First-principles data

| Compound | Case | Method | Remark | Arrhenius E_des for intact molecular desorption at 400 °C [eV] | log10 of the molecular desorption rate constant in s⁻¹ at 250 °C | log10 of the molecular desorption rate constant in s⁻¹ at 400 °C | log10 of the molecular desorption rate constant in s⁻¹ at 550 °C |
|---|---|---|---|---|---|---|---|
| amorphous SiO2 with 4.1 OH per nm² | TaCl5 adsorbed on a full inhibitor layer of (dimethylamino)trimethylsilane (bound by SiMe3(NMe2) + H* → SiC3H9* + C2H7N; 2.8 per nm²), less one molecule per cell,, 1.45 nm² cell | transition-state theory on HSE06-D3(BJ)//r²SCAN+rVV10 | not checked against measurements; one patch of a glass that a learned potential made; the slab has a lower form; with estimated vibrations | 0.93 | 8.5 | 10.6 | 11.8 |